PBE predicts that ScLuBiAlO$_{6}$ (R3) has a directional harmonic mean hole mass ⟨1/m$_{h}$*⟩⁻¹ of 4.142 m_0.
CHGNet 0.3.0 (machine-learned potential) gives stannite Cu$_{2}$CdSnSe$_{4}$ (I$\bar{4}$2m) ((001) plane strained biaxially by +1%) an elastic strain energy of 0.156 meV per atom and an average in-plane stress (tensile positive) of 0.112 GPa.